1. K2NaAlAs2 [Ibam], (010) surface: r²SCAN surface energy 0.2 J/m^2
2. LaNi2Sn2 [P4/nmm]: r²SCAN mean atomic volume 20 Å³/atom
3. Hf3Fe2Si3 [Cmcm]: r²SCAN highest magnetic moment on any atom 1.86 Bohr magnetons, net magnetization 0.00 T, magnitude of the spin polarization at the Fermi level 0.00 %, FM stabilisation energy against the most favourable competing order -17 meV per magnetic atom
4. Cd2TiO4 [Fd-3m]: r²SCAN mean atomic volume 13 Å³/atom